Within LAK on r2SCAN geometries, an O atom (bonded to 3 In; 3.27 Å from the defect) at an O vacancy holding one H (charge -1; as H on metal; the missing O was bonded to 1 In, 1 Ga and 1 Zn; nearest metals Zn at 1.5 Å, Ga at 1.9 Å, In at 2.2 Å, Zn at 2.7 Å and In at 3.1 Å) in low-density amorphous structure of InGaZnO4 at 5.24 grams per cubic centimetre (remark: such values missed their lab check; a learned potential made the glass; metals trap two of the electrons, and in HSE06 such forms are almost never as stable as charge +1) is found to have a nuclear quadrupole coupling constant C_Q of ¹⁷O of 4.05 MHz.